DFT results

With PBE, we obtain for ZrGeO4 (P-4m2) a crystal density of 5.718 g/cm^3, an average nearest-neighbor distance of 1.960 Å, a lattice constant a of 3.465 Å, a c lattice constant of 5.512 Å and a mean distance between the germanium site and the 4 closest atoms of 1.930 Å.
Calculations on CuGe2 (I4/mcm) (initial structure: I4/mcm) with PBEsol yield a crystal density of 7.360 g/cm^3, an average nearest-neighbor distance of 2.602 Å, a lattice constant a of 6.070 Å, a c lattice constant of 5.114 Å and a shortest Cu–X distance (X any atom) of 2.557 Å.
With PBE, we obtain for InCrCN (P4/mmm) a crystal density of 6.877 g/cm^3, an average nearest-neighbor distance of 2.256 Å, a lattice constant a of 3.191 Å, a c lattice constant of 4.574 Å and a mean distance between the chromium site and the 6 closest atoms of 2.266 Å.
Calculations on rutile WO2 with PBEsol yield a crystal density of 10.95 g/cm^3, an average nearest-neighbor distance of 1.964 Å, a lattice constant a of 4.949 Å, a c lattice constant of 2.672 Å and a mean distance between the tungsten site and the 6 closest atoms of 2.011 Å. When WO2 (MoO2 type, monoclinic, P21/c) is measured, the density is 10.82 g/cm³ (X-ray).